Task: estimate the r²SCAN result for SrPt₃Ge (#129).
Answer: plasma energy 3.16 eV, square root of the mean-square Fermi velocity 5.15 ×10⁵ m/s, resistivity–mean free path product (ρλ) 27.9 ×10⁻¹⁶ Ω m², ħω_p,min 2.73 eV, maximum plasma frequency 3.88 eV and ρ_0λ along the best axis 19.5 ×10⁻¹⁶ Ω m²

Q: What does r²SCAN give for LaMoBO6 (P21)?
A: The modulus of rigidity is 37.3 GPa, the modulus of elasticity in tension is 99.6 GPa, the Poisson ratio (ν) is 0.34, the crystal density is 4.90 g/cc, the inverse volume compressibility is 99.8 GPa and the universal elastic anisotropy index is 0.74.

Task: estimate the r²SCAN result for La5Mg4Ga (P4/mmm).
Answer: avg. Bader vol. (La) 31.0 Å3, avg. Bader vol. (Mg) 29.7 Å3 and avg. Bader vol. (Ga) 32.1 Å3

Task: estimate the r²SCAN result for Nb₂CP (#194).
Answer: L* 76, redness (a*) 2, CIELAB b* 3 and chroma (C*_ab) 4

Q: What does r²SCAN give for Y₂ZrN₃ (#139)?
A: The NN Zr–N separation is 2.28 Å and the NN Y–N separation is 2.36 Å.

Task: estimate the r²SCAN result for Mg6Cu6Zn (P6/mmm).
Answer: V_zz at the Cu nucleus -5.22 ×10²¹ V/m², asymmetry parameter of the electric field gradient at Cu 0.52, absolute value of the nuclear quadrupole coupling constant of copper 27.8 MHz, highest-frequency Cu NQR line 14.5 MHz, V_zz at the Zn nucleus 2.12 ×10²¹ V/m² and asymmetry parameter of the electric field gradient at Zn 0.00

Q: What does r²SCAN with spin–orbit coupling give for Ba₂ZnZrS₅ (#36)?
A: The spin-orbit-induced spin splitting in the valence band is 0.00 meV and the conduction-electron spin splitting is 0.00 meV.

Task: estimate the r²SCAN result for PrB₂O₄Cl (#2).
Answer: V_zz at the Cl nucleus -4.10 ×10²¹ V/m², asymmetry parameter of the electric field gradient at Cl 0.59, absolute value of the nuclear quadrupole coupling constant of chlorine 8.10 MHz and highest-frequency Cl NQR line 4.28 MHz